theta-aluminium oxide, migration of the arsenic interstitial, path: the lowest for long-range travel along one line, charge -1 / r2SCAN (remark: a rival form or path lies close; not checked against measurements) / lowest principal value of the elastic dipole difference, saddle point minus orientation-averaged ground state (positive = expansive): -16.3 eV / ΔP$_2$ (ΔP$_1$ ≤ ΔP$_2$ ≤ ΔP$_3$), principal values of the saddle-point elastic dipole minus the orientation-averaged ground-state dipole, positive = expansive: -7.6 eV / maximum eigenvalue of the elastic dipole difference P$_{saddle}$ − ⟨P$_{gs}$⟩, with ⟨ ⟩ the average over orientations (positive = expansive): 8.2 eV
zinc-blende GaAs (F-43m), Sn migration by the interstitial mechanism, path: the lowest for long-range travel, charge +2 / HSE06 (remark: a rival form or path lies close; the same calculation in r2SCAN missed its lab check) / lowest principal value of the elastic dipole difference, saddle point minus orientation-averaged ground state (positive = expansive): -3.0 eV / ΔP$_2$ (ΔP$_1$ ≤ ΔP$_2$ ≤ ΔP$_3$), principal values of the saddle-point elastic dipole minus the orientation-averaged ground-state dipole, positive = expansive: -0.3 eV / maximum eigenvalue of the elastic dipole difference P$_{saddle}$ − ⟨P$_{gs}$⟩, with ⟨ ⟩ the average over orientations (positive = expansive): 2.0 eV
cubic gallium(III) phosphide, migration of the nitrogen interstitial, path: the lowest for long-range travel, charge -1 / PBEsol (remark: not checked against measurements) / lowest principal value of the elastic dipole difference, saddle point minus orientation-averaged ground state (positive = expansive): -4.1 eV / ΔP$_2$ (ΔP$_1$ ≤ ΔP$_2$ ≤ ΔP$_3$), principal values of the saddle-point elastic dipole minus the orientation-averaged ground-state dipole, positive = expansive: 2.9 eV / maximum eigenvalue of the elastic dipole difference P$_{saddle}$ − ⟨P$_{gs}$⟩, with ⟨ ⟩ the average over orientations (positive = expansive): 3.5 eV
rock-salt magnesia, migration of the fluorine interstitial, path: the lowest for long-range travel, charge -1 / HSE06 (remark: not checked against measurements) / lowest principal value of the elastic dipole difference, saddle point minus orientation-averaged ground state (positive = expansive): -13.4 eV / ΔP$_2$ (ΔP$_1$ ≤ ΔP$_2$ ≤ ΔP$_3$), principal values of the saddle-point elastic dipole minus the orientation-averaged ground-state dipole, positive = expansive: 5.0 eV / maximum eigenvalue of the elastic dipole difference P$_{saddle}$ − ⟨P$_{gs}$⟩, with ⟨ ⟩ the average over orientations (positive = expansive): 15.2 eV
cubic Y2O3 (Ia-3), C migration by the vacancy mechanism, path: the lowest for long-range travel, on O's site, paired with a vacancy of O, charge 0 / PBEsol (remark: a rival form or path lies close; not checked against measurements) / lowest principal value of the elastic dipole difference, saddle point minus orientation-averaged ground state (positive = expansive): 2.3 eV / ΔP$_2$ (ΔP$_1$ ≤ ΔP$_2$ ≤ ΔP$_3$), principal values of the saddle-point elastic dipole minus the orientation-averaged ground-state dipole, positive = expansive: 8.9 eV / maximum eigenvalue of the elastic dipole difference P$_{saddle}$ − ⟨P$_{gs}$⟩, with ⟨ ⟩ the average over orientations (positive = expansive): 14.3 eV
zinc-blende SiGe (F-43m), F migration by the interstitial mechanism, an ordered alloy, path: the lowest for long-range travel, charge -1 / HSE06 (remark: not checked against measurements) / lowest principal value of the elastic dipole difference, saddle point minus orientation-averaged ground state (positive = expansive): -6.2 eV / ΔP$_2$ (ΔP$_1$ ≤ ΔP$_2$ ≤ ΔP$_3$), principal values of the saddle-point elastic dipole minus the orientation-averaged ground-state dipole, positive = expansive: -0.9 eV / maximum eigenvalue of the elastic dipole difference P$_{saddle}$ − ⟨P$_{gs}$⟩, with ⟨ ⟩ the average over orientations (positive = expansive): 8.8 eV
ferroelectric orthorhombic hafnium dioxide, migration of the hydrogen interstitial, path: the lowest for long-range travel along one line, charge -1 / r2SCAN (remark: not checked against measurements) / lowest principal value of the elastic dipole difference, saddle point minus orientation-averaged ground state (positive = expansive): -14.3 eV / ΔP$_2$ (ΔP$_1$ ≤ ΔP$_2$ ≤ ΔP$_3$), principal values of the saddle-point elastic dipole minus the orientation-averaged ground-state dipole, positive = expansive: -2.0 eV / maximum eigenvalue of the elastic dipole difference P$_{saddle}$ − ⟨P$_{gs}$⟩, with ⟨ ⟩ the average over orientations (positive = expansive): 6.8 eV
CaF2 (Fm-3m), Li migration by the interstitial mechanism, path: the lowest for long-range travel, charge +1 / HSE06 (remark: not checked against measurements) / lowest principal value of the elastic dipole difference, saddle point minus orientation-averaged ground state (positive = expansive): 0.6 eV / ΔP$_2$ (ΔP$_1$ ≤ ΔP$_2$ ≤ ΔP$_3$), principal values of the saddle-point elastic dipole minus the orientation-averaged ground-state dipole, positive = expansive: 2.9 eV / maximum eigenvalue of the elastic dipole difference P$_{saddle}$ − ⟨P$_{gs}$⟩, with ⟨ ⟩ the average over orientations (positive = expansive): 9.2 eV
c-indium sesquioxide, indium-vacancy-assisted migration of indium-site zirconium, path: the lowest for long-range travel, charge -2 / HSE06 (remark: a rival form or path lies close; not checked against measurements) / lowest principal value of the elastic dipole difference, saddle point minus orientation-averaged ground state (positive = expansive): -12.0 eV / ΔP$_2$ (ΔP$_1$ ≤ ΔP$_2$ ≤ ΔP$_3$), principal values of the saddle-point elastic dipole minus the orientation-averaged ground-state dipole, positive = expansive: 1.6 eV / maximum eigenvalue of the elastic dipole difference P$_{saddle}$ − ⟨P$_{gs}$⟩, with ⟨ ⟩ the average over orientations (positive = expansive): 4.7 eV
B4 zinc(II) oxide, zinc-vacancy-assisted migration of zinc-site indium, path: the lowest for long-range travel within one plane, charge -1 / HSE06 (remark: a rival form or path lies close; not checked against measurements) / lowest principal value of the elastic dipole difference, saddle point minus orientation-averaged ground state (positive = expansive): -1.8 eV / ΔP$_2$ (ΔP$_1$ ≤ ΔP$_2$ ≤ ΔP$_3$), principal values of the saddle-point elastic dipole minus the orientation-averaged ground-state dipole, positive = expansive: 1.3 eV / maximum eigenvalue of the elastic dipole difference P$_{saddle}$ − ⟨P$_{gs}$⟩, with ⟨ ⟩ the average over orientations (positive = expansive): 6.1 eV
wurtzite AlN (P63mc), Ga migration by the interstitial mechanism, path: the lowest for long-range travel within one plane, charge +1 / PBEsol (remark: a rival form or path lies close; not checked against measurements) / lowest principal value of the elastic dipole difference, saddle point minus orientation-averaged ground state (positive = expansive): -0.6 eV / ΔP$_2$ (ΔP$_1$ ≤ ΔP$_2$ ≤ ΔP$_3$), principal values of the saddle-point elastic dipole minus the orientation-averaged ground-state dipole, positive = expansive: 2.3 eV / maximum eigenvalue of the elastic dipole difference P$_{saddle}$ − ⟨P$_{gs}$⟩, with ⟨ ⟩ the average over orientations (positive = expansive): 5.2 eV
rutile SnO2 (P42/mnm), Cl migration by the vacancy mechanism, path: the lowest for long-range travel, on O's site, paired with a vacancy of O, charge +3 / HSE06 (remark: a rival form or path lies close; not checked against measurements) / lowest principal value of the elastic dipole difference, saddle point minus orientation-averaged ground state (positive = expansive): -17.9 eV / ΔP$_2$ (ΔP$_1$ ≤ ΔP$_2$ ≤ ΔP$_3$), principal values of the saddle-point elastic dipole minus the orientation-averaged ground-state dipole, positive = expansive: 4.5 eV / maximum eigenvalue of the elastic dipole difference P$_{saddle}$ − ⟨P$_{gs}$⟩, with ⟨ ⟩ the average over orientations (positive = expansive): 17.8 eV
body-centered cubic molybdenum, molybdenum-vacancy-assisted migration of molybdenum-site zirconium, path: the lowest for long-range travel / r2SCAN (remark: the same calculation in PBEsol missed its lab check) / lowest principal value of the elastic dipole difference, saddle point minus orientation-averaged ground state (positive = expansive): -4.3 eV / ΔP$_2$ (ΔP$_1$ ≤ ΔP$_2$ ≤ ΔP$_3$), principal values of the saddle-point elastic dipole minus the orientation-averaged ground-state dipole, positive = expansive: 1.6 eV / maximum eigenvalue of the elastic dipole difference P$_{saddle}$ − ⟨P$_{gs}$⟩, with ⟨ ⟩ the average over orientations (positive = expansive): 3.3 eV
diamond-cubic germanium, migration of the arsenic interstitial, path: the lowest for long-range travel, charge 0 / HSE06 (remark: a rival form or path lies close; the same calculation in r2SCAN missed its lab check) / lowest principal value of the elastic dipole difference, saddle point minus orientation-averaged ground state (positive = expansive): -5.4 eV / ΔP$_2$ (ΔP$_1$ ≤ ΔP$_2$ ≤ ΔP$_3$), principal values of the saddle-point elastic dipole minus the orientation-averaged ground-state dipole, positive = expansive: -1.9 eV / maximum eigenvalue of the elastic dipole difference P$_{saddle}$ − ⟨P$_{gs}$⟩, with ⟨ ⟩ the average over orientations (positive = expansive): 9.0 eV
anatase TiO2 (I41/amd), C migration by the vacancy mechanism, path: the lowest for long-range travel along one line, on O's site, paired with a vacancy of O, charge 0 / PBEsol (remark: a rival form or path lies close; not checked against measurements) / lowest principal value of the elastic dipole difference, saddle point minus orientation-averaged ground state (positive = expansive): -2.8 eV / ΔP$_2$ (ΔP$_1$ ≤ ΔP$_2$ ≤ ΔP$_3$), principal values of the saddle-point elastic dipole minus the orientation-averaged ground-state dipole, positive = expansive: 0.3 eV / maximum eigenvalue of the elastic dipole difference P$_{saddle}$ − ⟨P$_{gs}$⟩, with ⟨ ⟩ the average over orientations (positive = expansive): 5.9 eV
4H-SiC (P63mc), Sb migration by the vacancy mechanism, path: the lowest for long-range travel within one plane, on Si's site, paired with a vacancy of Si, charge +1 / PBEsol (remark: a rival form or path lies close; the supercell may bias an open shell's anisotropy; not checked against measurements) / lowest principal value of the elastic dipole difference, saddle point minus orientation-averaged ground state (positive = expansive): 3.5 eV / ΔP$_2$ (ΔP$_1$ ≤ ΔP$_2$ ≤ ΔP$_3$), principal values of the saddle-point elastic dipole minus the orientation-averaged ground-state dipole, positive = expansive: 8.8 eV / maximum eigenvalue of the elastic dipole difference P$_{saddle}$ − ⟨P$_{gs}$⟩, with ⟨ ⟩ the average over orientations (positive = expansive): 32.0 eV
beta-Ga2O3 (C2/m), H migration by the interstitial mechanism, path: the lowest for long-range travel along one line, charge +1 / HSE06 (remark: not checked against measurements) / lowest principal value of the elastic dipole difference, saddle point minus orientation-averaged ground state (positive = expansive): -8.0 eV / ΔP$_2$ (ΔP$_1$ ≤ ΔP$_2$ ≤ ΔP$_3$), principal values of the saddle-point elastic dipole minus the orientation-averaged ground-state dipole, positive = expansive: -2.1 eV / maximum eigenvalue of the elastic dipole difference P$_{saddle}$ − ⟨P$_{gs}$⟩, with ⟨ ⟩ the average over orientations (positive = expansive): 1.0 eV
fluorite-type CoSi2 (Fm-3m), In migration by the vacancy mechanism, path: the lowest for long-range travel, on Co's site, paired with a vacancy of Co / r2SCAN (remark: not checked against measurements) / lowest principal value of the elastic dipole difference, saddle point minus orientation-averaged ground state (positive = expansive): 2.4 eV / ΔP$_2$ (ΔP$_1$ ≤ ΔP$_2$ ≤ ΔP$_3$), principal values of the saddle-point elastic dipole minus the orientation-averaged ground-state dipole, positive = expansive: 6.4 eV / maximum eigenvalue of the elastic dipole difference P$_{saddle}$ − ⟨P$_{gs}$⟩, with ⟨ ⟩ the average over orientations (positive = expansive): 11.7 eV
bcc tantalum metal, migration of the carbon interstitial, path: the lowest for long-range travel / r2SCAN (remark: the same calculation in PBEsol missed its lab check) / lowest principal value of the elastic dipole difference, saddle point minus orientation-averaged ground state (positive = expansive): -4.1 eV / ΔP$_2$ (ΔP$_1$ ≤ ΔP$_2$ ≤ ΔP$_3$), principal values of the saddle-point elastic dipole minus the orientation-averaged ground-state dipole, positive = expansive: 3.9 eV / maximum eigenvalue of the elastic dipole difference P$_{saddle}$ − ⟨P$_{gs}$⟩, with ⟨ ⟩ the average over orientations (positive = expansive): 3.9 eV
monoclinic ZrO2 (P21/c), Li migration by the interstitial mechanism, path: the lowest for long-range travel within one plane, charge +1 / HSE06 (remark: a rival form or path lies close; not checked against measurements) / lowest principal value of the elastic dipole difference, saddle point minus orientation-averaged ground state (positive = expansive): -4.7 eV / ΔP$_2$ (ΔP$_1$ ≤ ΔP$_2$ ≤ ΔP$_3$), principal values of the saddle-point elastic dipole minus the orientation-averaged ground-state dipole, positive = expansive: 6.9 eV / maximum eigenvalue of the elastic dipole difference P$_{saddle}$ − ⟨P$_{gs}$⟩, with ⟨ ⟩ the average over orientations (positive = expansive): 10.5 eV
hexagonal lanthanum(III) oxide, lanthanum-vacancy-assisted migration of lanthanum-site tin, path: the lowest for long-range travel within one plane, charge -2 / r2SCAN (remark: a rival form or path lies close; depends on the cell's size; not checked against measurements) / lowest principal value of the elastic dipole difference, saddle point minus orientation-averaged ground state (positive = expansive): 1.8 eV / ΔP$_2$ (ΔP$_1$ ≤ ΔP$_2$ ≤ ΔP$_3$), principal values of the saddle-point elastic dipole minus the orientation-averaged ground-state dipole, positive = expansive: 11.3 eV / maximum eigenvalue of the elastic dipole difference P$_{saddle}$ − ⟨P$_{gs}$⟩, with ⟨ ⟩ the average over orientations (positive = expansive): 18.6 eV
rock-salt titanium monocarbide, migration of the oxygen interstitial, path: the lowest for long-range travel / r2SCAN (remark: not checked against measurements) / lowest principal value of the elastic dipole difference, saddle point minus orientation-averaged ground state (positive = expansive): 0.7 eV / ΔP$_2$ (ΔP$_1$ ≤ ΔP$_2$ ≤ ΔP$_3$), principal values of the saddle-point elastic dipole minus the orientation-averaged ground-state dipole, positive = expansive: 6.7 eV / maximum eigenvalue of the elastic dipole difference P$_{saddle}$ − ⟨P$_{gs}$⟩, with ⟨ ⟩ the average over orientations (positive = expansive): 6.7 eV
C (carbon) (Fd$\bar{3}$m), migration of the tungsten interstitial, path: the lowest for long-range travel, charge 0 / HSE06 (remark: a rival form or path lies close; the same calculation in r2SCAN missed its lab check) / lowest principal value of the elastic dipole difference, saddle point minus orientation-averaged ground state (positive = expansive): -30.9 eV / ΔP$_2$ (ΔP$_1$ ≤ ΔP$_2$ ≤ ΔP$_3$), principal values of the saddle-point elastic dipole minus the orientation-averaged ground-state dipole, positive = expansive: 27.7 eV / maximum eigenvalue of the elastic dipole difference P$_{saddle}$ − ⟨P$_{gs}$⟩, with ⟨ ⟩ the average over orientations (positive = expansive): 30.4 eV
fcc elemental silver, silver-vacancy-assisted migration of silver-site ruthenium, path: the lowest for long-range travel / PBEsol (remark: a rival form or path lies close; this method missed its lab check) / lowest principal value of the elastic dipole difference, saddle point minus orientation-averaged ground state (positive = expansive): -0.1 eV / ΔP$_2$ (ΔP$_1$ ≤ ΔP$_2$ ≤ ΔP$_3$), principal values of the saddle-point elastic dipole minus the orientation-averaged ground-state dipole, positive = expansive: 0.3 eV / maximum eigenvalue of the elastic dipole difference P$_{saddle}$ − ⟨P$_{gs}$⟩, with ⟨ ⟩ the average over orientations (positive = expansive): 7.8 eV
wurtzite GaN (P63mc), S migration by the interstitial mechanism, path: the lowest for long-range travel within one plane, charge 0 / PBEsol (remark: a rival form or path lies close; not checked against measurements) / lowest principal value of the elastic dipole difference, saddle point minus orientation-averaged ground state (positive = expansive): -4.6 eV / ΔP$_2$ (ΔP$_1$ ≤ ΔP$_2$ ≤ ΔP$_3$), principal values of the saddle-point elastic dipole minus the orientation-averaged ground-state dipole, positive = expansive: -3.1 eV / maximum eigenvalue of the elastic dipole difference P$_{saddle}$ − ⟨P$_{gs}$⟩, with ⟨ ⟩ the average over orientations (positive = expansive): 5.8 eV
diamond cubic Si (Fd-3m), B migration by the vacancy mechanism, path: the lowest for long-range travel, on Si's site, paired with a vacancy of Si, charge -1 / r2SCAN (remark: a rival form or path lies close; this method missed its lab check) / lowest principal value of the elastic dipole difference, saddle point minus orientation-averaged ground state (positive = expansive): -19.8 eV / ΔP$_2$ (ΔP$_1$ ≤ ΔP$_2$ ≤ ΔP$_3$), principal values of the saddle-point elastic dipole minus the orientation-averaged ground-state dipole, positive = expansive: -4.2 eV / maximum eigenvalue of the elastic dipole difference P$_{saddle}$ − ⟨P$_{gs}$⟩, with ⟨ ⟩ the average over orientations (positive = expansive): 5.9 eV
fcc iridium, iridium-vacancy-assisted migration of iridium-site niobium, path: the lowest for long-range travel / RPBE (remark: a rival form or path lies close; the same calculation in PBEsol missed its lab check) / lowest principal value of the elastic dipole difference, saddle point minus orientation-averaged ground state (positive = expansive): -3.7 eV / ΔP$_2$ (ΔP$_1$ ≤ ΔP$_2$ ≤ ΔP$_3$), principal values of the saddle-point elastic dipole minus the orientation-averaged ground-state dipole, positive = expansive: 6.5 eV / maximum eigenvalue of the elastic dipole difference P$_{saddle}$ − ⟨P$_{gs}$⟩, with ⟨ ⟩ the average over orientations (positive = expansive): 19.5 eV
Cu (copper) (Fm$\bar{3}$m), copper-vacancy-assisted migration of copper-site platinum, path: the lowest for long-range travel / r2SCAN (remark: the same calculation in PBEsol missed its lab check) / lowest principal value of the elastic dipole difference, saddle point minus orientation-averaged ground state (positive = expansive): -3.1 eV / ΔP$_2$ (ΔP$_1$ ≤ ΔP$_2$ ≤ ΔP$_3$), principal values of the saddle-point elastic dipole minus the orientation-averaged ground-state dipole, positive = expansive: -0.1 eV / maximum eigenvalue of the elastic dipole difference P$_{saddle}$ − ⟨P$_{gs}$⟩, with ⟨ ⟩ the average over orientations (positive = expansive): 5.8 eV
rutile germanium oxide (P4$_2$/mnm), migration of the chlorine interstitial, path: the lowest for long-range travel along one line, charge +1 / r2SCAN (remark: a rival form or path lies close; not checked against measurements) / lowest principal value of the elastic dipole difference, saddle point minus orientation-averaged ground state (positive = expansive): -19.0 eV / ΔP$_2$ (ΔP$_1$ ≤ ΔP$_2$ ≤ ΔP$_3$), principal values of the saddle-point elastic dipole minus the orientation-averaged ground-state dipole, positive = expansive: 5.0 eV / maximum eigenvalue of the elastic dipole difference P$_{saddle}$ − ⟨P$_{gs}$⟩, with ⟨ ⟩ the average over orientations (positive = expansive): 6.9 eV
ZrSiO$_4$ (zirconium orthosilicate) (I4$_1$/amd), migration of the copper interstitial, path: the lowest for long-range travel along one line, charge +1 / HSE06 (remark: not checked against measurements) / lowest principal value of the elastic dipole difference, saddle point minus orientation-averaged ground state (positive = expansive): -0.4 eV / ΔP$_2$ (ΔP$_1$ ≤ ΔP$_2$ ≤ ΔP$_3$), principal values of the saddle-point elastic dipole minus the orientation-averaged ground-state dipole, positive = expansive: 0.6 eV / maximum eigenvalue of the elastic dipole difference P$_{saddle}$ − ⟨P$_{gs}$⟩, with ⟨ ⟩ the average over orientations (positive = expansive): 0.7 eV
NiSi$_2$ (nickel disilicide) (Fm$\bar{3}$m), migration of the oxygen interstitial, path: the lowest for long-range travel / PBEsol (remark: not checked against measurements) / lowest principal value of the elastic dipole difference, saddle point minus orientation-averaged ground state (positive = expansive): -8.3 eV / ΔP$_2$ (ΔP$_1$ ≤ ΔP$_2$ ≤ ΔP$_3$), principal values of the saddle-point elastic dipole minus the orientation-averaged ground-state dipole, positive = expansive: -2.4 eV / maximum eigenvalue of the elastic dipole difference P$_{saddle}$ − ⟨P$_{gs}$⟩, with ⟨ ⟩ the average over orientations (positive = expansive): 2.6 eV
body-centered cubic tungsten, tungsten-vacancy-assisted migration of tungsten-site ruthenium, path: the lowest for long-range travel / PBEsol (remark: this method missed its lab check) / lowest principal value of the elastic dipole difference, saddle point minus orientation-averaged ground state (positive = expansive): -4.8 eV / ΔP$_2$ (ΔP$_1$ ≤ ΔP$_2$ ≤ ΔP$_3$), principal values of the saddle-point elastic dipole minus the orientation-averaged ground-state dipole, positive = expansive: 3.3 eV / maximum eigenvalue of the elastic dipole difference P$_{saddle}$ − ⟨P$_{gs}$⟩, with ⟨ ⟩ the average over orientations (positive = expansive): 3.3 eV